crystal  space group  theory  result
Ba<sub>2</sub>Zn<sub>2</sub>OSe<sub>2</sub>F<sub>2</sub>  No. 139  r2SCAN meta-GGA  lowest zone-centre optic mode frequency (negative when imaginary) 35.36 cm-1; orientationally averaged electronic relative permittivity ε<sub>r</sub>,∞ 4.822; mean long-wavelength refractive index 2.196; birefringence (n<sub>e</sub> − n<sub>o</sub>) -0.218
YInSe3  R3m  r²SCAN+D3(BJ)  CBM effective mass 0.19 m0